Computed values

4H-silicon carbide, Mg–C complex (Mg_{Si}–C_{i}), 4H polytype, charge +1, spin 1/2, on the quasi-cubic site of Si, about Cs symmetry, nucleus: C with 1 C at 1.52 Å and 3 Si at 1.91 to 1.95 Å, 1.52 Å from the atom with the most spin
functional: DFT-HSE06
isotropic ¹³C hyperfine coupling constant: -3.12 MHz
anisotropic ¹³C HFC A_aniso (A∥ = A_iso + 2A_aniso): 7.22 MHz
N↑ − N↓ in the atom's Voronoi cell: 0.065 electrons
p-orbital spin population in the atom's PAW sphere: 0.023 electrons

Si(100)-(2×1)-H (one per dimer atom) with 6.8 Cl per nm² in place of H, one impact of a neutral 25 eV Ar atom, target at 0 K, bombarded at normal incidence, line of incidence 1.95 Å from Cl (1.9 Å above the surface) and 1.23 Å from Si (2.5 Å deep), depth zero at the highest host atom, negative on the vacuum side
functional: r²SCAN molecular dynamics
remark: one trajectory, not a mean
depth of the projectile at t = 1.2 fs: -5.06 Å
depth of the projectile at t = 7.1 fs: -4.41 Å
depth of the projectile at t = 13 fs: -3.76 Å
depth of the projectile at t = 19.1 fs: -3.11 Å
depth of the projectile at t = 25.5 fs: -2.47 Å
depth of the projectile at t = 32.3 fs: -1.83 Å

H2O2* → OOH* + H* on Rh(111) precovered with 3.0 CH2CHCH2/nm², simulation cell of 1.01 nm² in the surface plane
functional: rev-vdW-DF2
remark: this method missed its lab check on clean surfaces' barriers; a reactant or product has no intact minimum; the clean surface's value is doubtful
ΔE_a,app (covered − clean), with gas-phase reference states: 0.07 eV

α-alumina (space group R-3c, rhombohedral), C–Zn complex (C_{Al}–Zn_{Al}), charge +1, spin 1/2, about C1 symmetry, nucleus: O with 2 Al at 1.83 to 1.91 Å and 1 Zn at 1.94 Å, with the most spin
functional: DFT-HSE06
p-orbital spin population in the atom's PAW sphere: 0.650 electrons

TiN(100) with Br in place of one Ti atom 2.2 Å below the surface
functional: RPBE on rescaled rev-vdW-DF2 geometries
remark: the same calculation in rev-vdW-DF2 missed its lab check on pure metals; metastable, as a structure with a displaced host atom lies over 1 eV lower
E_sub (Br from HBr(g) − ½H2(g), Ti to Ti(s)): 10.73 eV
E_segr from a like site at 4.2 Å depth to this site (negative if exothermic): 0.75 eV

gas-phase reaction Ta(CH3)3Cl2 + CH3SH → Ta(CH3S)(CH3)3Cl + HCl
functional: transition-state theory with Eckart tunneling on PW6B95-D3(BJ)//ωB97X-D3(BJ)
remark: the same calculation in ωB97M-V missed its lab check on rates
log10 of the high-pressure-limit rate constant (cm³ molecule⁻¹ s⁻¹) at 100 °C: -25.5
log10 of the high-pressure-limit rate constant (cm³ molecule⁻¹ s⁻¹) at 200 °C: -23.0
log10 of the high-pressure-limit rate constant (cm³ molecule⁻¹ s⁻¹) at 300 °C: -21.4
log10 of the high-pressure-limit rate constant (cm³ molecule⁻¹ s⁻¹) at 400 °C: -20.2

clean (111) surface of aluminum, band of the C-O stretch of CO bonded to Mo (the lower in wavenumber of 2 such; 4 modes per cell) at the reacting site after the step Mo(CO)6 → Mo(CO)5* + CO*, lateral cell size 1.1 nm²
functional: DFT-PBEsol
remark: not checked against measurements; the product may have lower forms
integrated IR absorption intensity per cell, polarised along the surface normal: 16 km/mol

an extra Ag atom in amorphous Zn2SiO4, charge +1, Fermi level at mid-gap, mean over cells' lowest sites
functional: r²SCAN+rVV10 on r²SCAN geometries
remark: not checked against measurements; a learned potential made the glass; the glass settled further in some cells
E_sol vs. bulk Ag: 0.20 eV
dissolution energy with respect to a free Ag atom: -2.97 eV

β-silicon nitride, C–vacancy complex (C_{N}–V_{N}), first N site 3-coordinate by Si, mean 1.73 Å, second N site 3-coordinate by Si, mean 1.74 Å, spin-only moments 1 μB (charge -1) and 0 μB (charge -2), charge -2 in a higher-lying local minimum
functional: HISS
remark: the pair isn't bound at some charges; such values missed their lab check
emission bandwidth at 0 K for electron capture by a center of charge -1: 0.54 eV
emission linewidth at 0 K for hole capture by the -2 charge state: 0.58 eV

amorphous In-Ga-Zn-O (In:Ga:Zn = 3:1:1), In atom (bonded to 6 O at 2.09 to 2.26 Å), sample 7, generated by quenching, no defect introduced
functional: DFT-r2SCAN
remark: such values missed their lab check, which had only other elements; a learned potential made the glass
¹¹⁵In NQCC (C_Q): -139 MHz
asymmetry parameter η of the electric field gradient tensor: 0.69

gas-phase reaction Nb(OH)F4 + H2O → Nb(OH)2F3 + HF
functional: r²SCAN-D4//ωB97X-D3(BJ)
remark: the same calculation in ωB97M-V missed its lab check on transition metals' reaction enthalpies
ΔH_rxn at 298 K: 34.4 kJ mol⁻¹

aqueous [Ba(HO2)(OH)(H2O)6] complex, distorted square antiprismatic, singlet, ligand bound by 1 OH, protonated at coordinated O; ligand, in any protonation state: peroxide
functional: B3LYP-D4/C-PCM with no outer waters
highest harmonic vibrational frequency: 3843 cm⁻¹

rupture of the Si–O linkage of Si(OH)3–OSi(CH3)3 by aqueous HF accompanied by H3O⁺, as a cluster model of a silylated oxide or low-k film, explicit solvation by 3 extra waters, 1 molar etchant in preassociated form, associative channel, distinct from the lowest channel identified
functional: ωB97M-V/SMD//B3LYP-D4
remark: this method missed its lab check
Gibbs free energy barrier at 25 °C (largest rise from the reactants or any preceding minimum): 69.6 kJ mol⁻¹

underdense amorphous InGaZnO4 of density 5.24 g/cm³, O atom (neighbours Ga at 1.75 Å (which has 3 O), Ga at 1.90 Å (4 O), Zn at 1.96 Å (4 O); 2.95 Å from the defect) at an O vacancy (charge +2; the missing O was bonded to 2 In and 1 Ga; nearest metals In at 2.4 Å, Ga at 2.5 Å, In at 2.6 Å, Ga at 3.2 Å and In at 3.4 Å), broadening = 1 eV, energy calibrated to expt. ZnO peak
functional: LAK with a full core hole on r²SCAN geometries
remark: not checked against measurements; a learned potential made the glass
O K-edge absorption cross section at the 1st of 3 peaks: 0.49 Mb
O K-edge absorption cross section at the 2nd of 3 peaks: 0.71 Mb
photoabsorption cross-section σ at the 3rd of 3 O K-edge peaks: 1.02 Mb

zinc-blende indium phosphide (space group F-43m, cubic), Si–vacancy complex (Si_{In}–V_{P}), charge +1, spin 1/2, about Cs symmetry, nucleus: P with 4 In at 2.54 to 2.59 Å, 6.62 Å from the atom with the most spin, mean of 2 alike
functional: DFT-HSE06
remark: the isotropic part lacks core polarization
smallest-magnitude principal value of the ³¹P hyperfine tensor: 42.0 MHz
intermediate-magnitude principal value of the ³¹P hyperfine tensor: 42.6 MHz
³¹P HFC A_zz (principal value of largest magnitude): 58.6 MHz

intermediate in the gas-phase ligand-exchange reaction WHCl4 + BH3 → WH2Cl3 + BH2Cl, doublet, with both the old and the new bonds, off the path
functional: PW6B95-D3(BJ)//ωB97X-D3(BJ) (ωB97X-V for some structures)
remark: not checked against measurements; strong spin-orbit coupling is left out
ΔH_298 with respect to the isolated reactants: -93.1 kJ mol⁻¹